[r²SCAN] Ge₁₃PPtSi₁₇ [P1, triclinic]: resistivity × MFP, worst axis = 279 ×10⁻¹⁶ Ω m²
[r²SCAN] NaO₅PuZn [C2/c, monoclinic]: effective mass of electrons = 3.20 mₑ
[r2SCAN+U+rVV10] KCoRhCl6 [C2]: K 3p electron count per atom (filled states) = 6.0, normalized first moment of the occupied K 3p projected density of states about the VBM = -12.22 eV, Co 3d electron count per atom (filled states) = 7.2, normalized first moment of the occupied Co 3d projected density of states about the VBM = -3.31 eV, Rh 4d electron count per atom (filled states) = 7.6, normalized first moment of the occupied Rh 4d projected density of states about the VBM = -2.03 eV
[r²SCAN] BaNiCuGe2 [I-4m2]: absolute value of the nuclear quadrupole coupling constant of nickel = 2.28 MHz, highest nuclear quadrupole resonance frequency of nickel = 1.14 MHz, main component Vzz of the EFG tensor at Cu = 1.35 ×10²¹ V/m², asymmetry parameter η of the Cu EFG tensor = 0.00, absolute value of the nuclear quadrupole coupling constant of copper = 7.17 MHz, highest nuclear quadrupole resonance frequency of copper = 3.59 MHz
[r²SCAN] BaInIrSn [R3m, rhombohedral]: plasma energy = 4.19 eV, Fermi velocity vF (rms) = 5.76 ×10⁵ m/s, ρ0λ product = 16.7 ×10⁻¹⁶ Ω m², lowest plasma frequency ωp = 3.45 eV, largest principal plasma frequency = 4.52 eV, electrical resistivity times electron mean free path (ρ·λ) for transport along the best axis = 15.0 ×10⁻¹⁶ Ω m²
[r²SCAN] La2Pd4Al3Ge [P-4m2]: DOS(EF) = 0.61 per eV per atom
[r²SCAN] CuInHfS4 [Imma]: bandgap pressure coefficient αP = -19.9 meV/GPa, calculated band-gap deformation potential dE_g/d ln V = 1.64 eV, calculated V(∂Eg^dir/∂V) = 1.64 eV, hydrostatic bulk modulus = 82.4 GPa
[r²SCAN] CCaFO₃Rb [P6̄2m, hexagonal]: r2SCAN band gap before spin-orbit correction = 5.01 eV